Computed values

[r2SCAN+rVV10] a free-standing (-101) film of 8 cation layers cut from monoclinic (P21/c) Hf0.5Zr0.5O2, Hf and Zr in alternate planes, with 3 × (O replaced by 2 F) on each face per 35 Å² cell (remark: not checked against measurements; the k-mesh can miss a band edge): electron affinity (from the bulk band edge, mean of both faces) = 4.16 eV
[one-shot HSE06 on r2SCAN+rVV10 orbitals and geometries] free-standing ZrO2 slab (parent phase: polar orthorhombic Pca21, orientation: (100), cation layers: 6), polar axis along c, under +1.5% biaxial strain, clean surfaces (remark: not checked against measurements; it may have no barrier to the lower form; only metastable; the k-mesh can miss a band edge): electron affinity (from the bulk band edge, mean of both faces) = 2.90 eV
[r2SCAN+rVV10] free-standing HfO2 slab (parent phase: polar orthorhombic Pca21, orientation: (110), cation layers: 8), top and bottom surfaces each with 5 adsorbed H2O per 36 Å² cell, polar direction c (remark: not checked against measurements; some molecules are loosely bound and turn easily; sensitive to the arrangement of H; the k-mesh can miss a band edge): electron affinity (from the bulk band edge, face with the higher vacuum level) = 0.91 eV, electron affinity (from the bulk band edge, face with the lower vacuum level) = 0.72 eV